Calculations on a freestanding HfO₂ membrane with (100) faces and 6 cation layers, derived from the polar oIII polymorph (Pca2_1) (polar axis c, 1×2 cell, bare, 1 Zr for Hf per 51 Å² cell, dopants in the middle layers) with r2SCAN+rVV10 (remark: not checked against measurements) yield a solution energy (taking up monoclinic ZrO2 and giving off monoclinic HfO2) of -0.018 eV per Zr and an absolute change on doping in the vacuum-level difference between the two faces of 0.03 eV.